Compound, Space group, Theory, Remark, Result
As2Te2Se, P2_1/c, r²SCAN+D4, -, formation energy 0.0 eV/atom
ordered Hf0.25Zr0.75N, Pm-3m, DFT-r2SCAN, -, calculated density 8.84 g/cm^3; energy above the lowest-energy combination of other phases 40 meV per atom; cohesive energy E_c 7.24 eV/atom; density of states at the Fermi level 0.32 per eV per atom
Sc18O4N13H, P4/mmm, DFT-r2SCAN, -, formation energy -2.4 eV/atom
Cd2Ge2As3P, C2, r²SCAN+rVV10, -, "largest eigenvalue of κ_lat (r2SCAN, phonon BTE, T = 300 K) 7.33 W/mK"
LiTi5C4O2, P-3m1, DFT-r2SCAN, -, formation energy -1.6 eV/atom
PbNiO2, C2/c, r²SCAN+U, -, bulk modulus B 27 GPa
MgTm5CaS8, Immm, DFT-PBEsol, 4f levels left out, calculated energy band gap 0.0 eV
TaKS2, P6_3/mmc, DFT-r2SCAN, -, formation energy -1.3 eV/atom